Computed values

Kwant, on bands from HSE06 with spin-orbit coupling run on ilmenite CdTiO3 in No. 148 (remark: or less, for an indirect gap, without phonons) finished: tunneling current density at 0.3 V reverse bias = -6 log₁₀ of A/cm²
Kwant, on bands from HSE06's form (at 32% exact exchange) with spin-orbit coupling run on ordered Mg0.5Zn0.5S in No. 115, donors: 5, acceptors: 5, bias: 0.3, share: 32 finished: tunneling current density at 0.3 V reverse bias = -5.45 log₁₀ of A/cm²
Kwant, on bands from HSE06's form (at 20% exact exchange) with spin-orbit coupling run on Rb5CuO2S in No. 123, plane: (1 0 0), donors: 10, acceptors: 10, bias: 0.3, share: 20 finished: tunneling current density at 0.3 V reverse bias = -2.1 log₁₀ of A/cm²
Kwant, on bands from HSE06 with spin-orbit coupling run on Ca3UO6 in R-3 (remark: or less) finished: tunneling current density at 0.3 V reverse bias = -6 log₁₀ of A/cm²
Kwant, on bands from HSE06's form (at 33% exact exchange) with spin-orbit coupling run on chalcopyrite CuAlSe2 in I-42d, donors: 5, acceptors: 5, bias: 0.3, share: 33 finished: tunneling current density at 0.3 V reverse bias = -0.5 log₁₀ of A/cm², area-specific tunnel resistance at V = 0 = 1.2 log₁₀ of Ω cm², tunnel diode peak current density J_P = -2.9 log₁₀ of A/cm²
Kwant, on bands from HSE06 with spin-orbit coupling run on RbCuBr2 in No. 15, donors: 10, acceptors: 10, bias: 0.3 finished: tunneling current density at 0.3 V reverse bias = -2.2 log₁₀ of A/cm², area-specific tunnel resistance at V = 0 = 4.15 log₁₀ of Ω cm²
Kwant, on bands from HSE06 with spin-orbit coupling run on ZnBe2Te3 in No. 9 (remark: for an indirect gap, without phonons) finished: tunneling current density at 0.3 V reverse bias = -3.61 log₁₀ of A/cm²